Computed values

Task: estimate the r2SCAN result for the (11-20) Fe3Ga2 surface [R-3m] (t_film = 8.1 Å).
Answer: work function 4.63 eV

Q: What does r²SCAN+SOC give for the (11-20) InGa4PSb4 surface [R3m] (t_film = 6.4 Å)?
A: The conduction band minimum below the vacuum level is 4.56 eV.

Task: estimate the PBEsol result for the (1 1 0) NbWMo surface [I4mm] (t_film = 11.2 Å).
Answer: surface energy σ 3.08 J/m^2

Q: What does HSE06 give for a neutral Cu vacancy in Ba2CuO2F2 [I4/mmm] (35-atom cell)?
A: The density of electronic states g(E) within roughly 0.4 eV on either side of the Fermi level is 0.093 states/eV per atom.